Computed values

Q: What does r²SCAN with HSE06's shift give for melt-quenched amorphous Se-Te-Ge-In (19 at.% Te, 9 at.% Ge and 6 at.% In, balance Se) (remark: a learned potential made the glass; this method failed a lab check: Tauc gap, between like materials)?
A: The calculated Tauc optical gap is 1.14 eV.

Q: What does r²SCAN with HSE06's shift give for melt-quenched amorphous SiAlSrON (21.2 at.% Si, 15.8 at.% Al, 4.6 at.% Sr, 34.5 at.% O and 24 at.% N) (remark: a learned potential made the glass)?
A: The calculated Tauc optical gap is 5.09 eV and the n at 633 nm is 1.784.

Task: estimate the r²SCAN with HSE06's shift result for melt-quenched amorphous Se-Ge-Ga (30 at.% Ge and 15 at.% Ga, balance Se) (remark: a learned potential made the glass; this method failed a lab check: Tauc gap, between like materials).
Answer: calculated Tauc optical gap 1.20 eV

Q: What does r²SCAN with HSE06's shift give for melt-quenched amorphous silicon tantalum lanthanum oxide (Ta/(Si+Ta+La) = 0.38, La/(Si+Ta+La) = 0.23) (remark: a learned potential made the glass)?
A: The calculated Tauc optical gap is 5.17 eV and the n at 633 nm is 1.842.

Task: estimate the r²SCAN with HSE06's shift result for melt-quenched amorphous Ge-Se-S-Sb (27 at.% Se, 22 at.% S and 12 at.% Sb, balance Ge) (remark: a learned potential made the glass; this method failed a lab check: Tauc gap, between like materials).
Answer: calculated Tauc optical gap 0.772 eV

Q: What does r²SCAN with HSE06's shift give for melt-quenched amorphous hafnium lanthanum silicon yttrium oxide (La/(Hf+La+Si+Y) = 0.17, Si/(Hf+La+Si+Y) = 0.17, Y/(Hf+La+Si+Y) = 0.1) (remark: a learned potential made the glass)?
A: The calculated Tauc optical gap is 5.75 eV and the n at 633 nm is 1.975.

Q: What does r²SCAN with HSE06's shift give for melt-quenched amorphous aluminum silicon boron phosphorus oxide (Si/(Al+Si+B+P) = 0.31, B/(Al+Si+B+P) = 0.21, P/(Al+Si+B+P) = 0.05) (remark: a learned potential made the glass)?
A: The calculated Tauc optical gap is 6.75 eV and the n at 633 nm is 1.526.

Task: estimate the r²SCAN with HSE06's shift result for melt-quenched amorphous tin silicon indium oxide (Sn₀.₈Si₀.₁₅In₀.₀₅O₁.₉₇₅) (remark: a learned potential made the glass).
Answer: calculated Tauc optical gap 2.48 eV and n at 633 nm 1.995

Q: What does r²SCAN with HSE06's shift give for amorphous Sn68Hf23Zn9 oxide (remark: a learned potential made the glass)?
A: The calculated Tauc optical gap is 2.86 eV and the n at 633 nm is 2.065.

Task: estimate the r²SCAN with HSE06's shift result for melt-quenched amorphous Ge-Se-Te (36 at.% Se and 28 at.% Te, balance Ge) (remark: a learned potential made the glass; this method failed a lab check: Tauc gap, between like materials).
Answer: calculated Tauc optical gap 0.887 eV

Task: estimate the r²SCAN with HSE06's shift result for melt-quenched amorphous aluminum niobium tantalum oxide (Al₀.₇₉Nb₀.₁₃Ta₀.₀₈O₁.₇₁) (remark: a learned potential made the glass).
Answer: calculated Tauc optical gap 4.80 eV and n at 633 nm 1.798

Q: What does r²SCAN with HSE06's shift give for melt-quenched amorphous zirconium lanthanum tantalum oxide (La/(Zr+La+Ta) = 0.25, Ta/(Zr+La+Ta) = 0.08) (remark: a learned potential made the glass)?
A: The calculated Tauc optical gap is 5.04 eV and the n at 633 nm is 2.149.

Q: What does r²SCAN with HSE06's shift give for melt-quenched amorphous silicon phosphorus titanium oxide (P/(Si+P+Ti) = 0.3, Ti/(Si+P+Ti) = 0.15) (remark: a learned potential made the glass)?
A: The calculated Tauc optical gap is 4.65 eV and the n at 633 nm is 1.593.

Task: estimate the r²SCAN with HSE06's shift result for melt-quenched amorphous Si-doped SnO₂ (21 cation % Si) (remark: a learned potential made the glass).
Answer: calculated Tauc optical gap 2.66 eV and n at 633 nm 1.955

Task: estimate the r²SCAN with HSE06's shift result for amorphous Zr33Hf27Y21Ti19 oxide (remark: a learned potential made the glass).
Answer: calculated Tauc optical gap 4.58 eV and n at 633 nm 2.142

Q: What does r²SCAN with HSE06's shift give for melt-quenched amorphous aluminum silicon oxide (Si/(Al+Si) = 0.49) (remark: a learned potential made the glass)?
A: The calculated Tauc optical gap is 6.33 eV and the n at 633 nm is 1.570.

Q: What does r²SCAN with HSE06's shift give for amorphous Ge52Zr30Ti18 oxide (remark: a learned potential made the glass)?
A: The calculated Tauc optical gap is 4.71 eV and the n at 633 nm is 1.941.

Task: estimate the r²SCAN with HSE06's shift result for amorphous Ta47Y30Hf23 oxide (remark: a learned potential made the glass).
Answer: calculated Tauc optical gap 4.91 eV and n at 633 nm 2.085

Task: estimate the r²SCAN with HSE06's shift result for melt-quenched amorphous SiMgBON (24 at.% Si, 10.9 at.% Mg, 8.7 at.% B, 25.4 at.% O and 31 at.% N) (remark: a learned potential made the glass).
Answer: calculated Tauc optical gap 4.95 eV and n at 633 nm 1.796

Q: What does r²SCAN with HSE06's shift give for melt-quenched amorphous HfAlYON (16.2 at.% Hf, 15.7 at.% Al, 10.6 at.% Y, 28.7 at.% O and 28.7 at.% N) (remark: a learned potential made the glass)?
A: The calculated Tauc optical gap is 3.58 eV and the n at 633 nm is 2.234.

Q: What does r²SCAN with HSE06's shift give for melt-quenched amorphous aluminum silicon titanium oxide (Si/(Al+Si+Ti) = 0.13, Ti/(Al+Si+Ti) = 0.13) (remark: a learned potential made the glass)?
A: The calculated Tauc optical gap is 4.49 eV and the n at 633 nm is 1.731.

Task: estimate the r²SCAN with HSE06's shift result for melt-quenched amorphous silicon aluminum yttrium oxide (Al/(Si+Al+Y) = 0.3, Y/(Si+Al+Y) = 0.18) (remark: a learned potential made the glass).
Answer: calculated Tauc optical gap 6.46 eV and n at 633 nm 1.650

Task: estimate the r²SCAN with HSE06's shift result for melt-quenched amorphous silicon zirconium lanthanum oxide (Zr/(Si+Zr+La) = 0.36, La/(Si+Zr+La) = 0.26) (remark: a learned potential made the glass).
Answer: calculated Tauc optical gap 5.57 eV and n at 633 nm 1.910

Task: estimate the r²SCAN with HSE06's shift result for amorphous Ta66Hf19Nb15 oxide (remark: a learned potential made the glass).
Answer: calculated Tauc optical gap 4.68 eV and n at 633 nm 2.084

Q: What does r²SCAN with HSE06's shift give for melt-quenched amorphous aluminum niobium oxide (Al₀.₇₉Nb₀.₂₁O₁.₇₁) (remark: a learned potential made the glass)?
A: The calculated Tauc optical gap is 4.39 eV and the n at 633 nm is 1.857.

Q: What does r²SCAN with HSE06's shift give for amorphous Ge16Sb13Se71 (remark: a learned potential made the glass; this method failed a lab check: Tauc gap, between like materials)?
A: The calculated Tauc optical gap is 1.58 eV.

Task: estimate the r²SCAN with HSE06's shift result for melt-quenched amorphous silicon strontium calcium yttrium oxide (Sr/(Si+Sr+Ca+Y) = 0.2, Ca/(Si+Sr+Ca+Y) = 0.16, Y/(Si+Sr+Ca+Y) = 0.14) (remark: a learned potential made the glass).
Answer: calculated Tauc optical gap 6.29 eV and n at 633 nm 1.674

Q: What does r²SCAN with HSE06's shift give for melt-quenched amorphous lead aluminum lanthanum tellurium oxide (Pb/(Pb+Al+La+Te) = 0.19, Al/(Pb+Al+La+Te) = 0.15, La/(Pb+Al+La+Te) = 0.15) (remark: a learned potential made the glass)?
A: The calculated Tauc optical gap is 3.53 eV and the n at 633 nm is 2.116.

Q: What does r²SCAN with HSE06's shift give for melt-quenched amorphous HfAlZrYON (17.2 at.% Hf, 10.4 at.% Al, 10.4 at.% Zr, 2 at.% Y, 32.4 at.% O and 27.6 at.% N) (remark: a learned potential made the glass)?
A: The calculated Tauc optical gap is 3.24 eV and the n at 633 nm is 2.407.

Q: What does r²SCAN with HSE06's shift give for melt-quenched amorphous indium germanium silicon oxide (Ge/(In+Ge+Si) = 0.3, Si/(In+Ge+Si) = 0.2) (remark: a learned potential made the glass)?
A: The calculated Tauc optical gap is 3.17 eV and the n at 633 nm is 1.859.

Task: estimate the r²SCAN with HSE06's shift result for melt-quenched amorphous Hf-Si-Ti-O (cation ratio Hf:Si:Ti = 63:30:7) (remark: a learned potential made the glass).
Answer: calculated Tauc optical gap 4.98 eV and n at 633 nm 1.911

Q: What does r²SCAN with HSE06's shift give for melt-quenched amorphous tantalum silicon oxide (Si/(Ta+Si) = 0.28) (remark: a learned potential made the glass)?
A: The calculated Tauc optical gap is 4.94 eV and the n at 633 nm is 1.914.